Simulation summary

With r2SCAN0, we obtain for montebrasite (LiAl(PO4)(OH)) (remark: of the electrons alone, at long wavelengths) an optical index n of 1.59 and a Δn of 0.0268. As measured, it has a refractive index of 1.6211 (at 589 nm, least principal value). With DFT (PBEsol), we obtain for wurtzite CdS [P63mc] (on the r2SCAN+rVV10 structure) (remark: on the structure from r²SCAN+rVV10, of the electrons alone, at long wavelengths) an optical index n of 2.51 and a Δn of 0.0173. When it is measured, the refractive index is 2.5 (greenockite) and the size of the birefringence is 0.023 (cadmium yellow pigment).